According to HSE06, O on C's site next to S on C's site in 4H-SiC (P63mc) has a net spin moment at charge +2 of 0 Bohr magnetons, a net spin moment at charge +1 of 1 Bohr magnetons and a net spin moment at charge 0 of 0 Bohr magnetons.
At the HSE06 level, the (P(Si) + P(Si)) complex in diamond cubic silicon shows a net spin moment at charge +2 of 0 Bohr magnetons, a net spin moment at charge +1 of 1 Bohr magnetons and a net spin moment at charge 0 of 0 Bohr magnetons.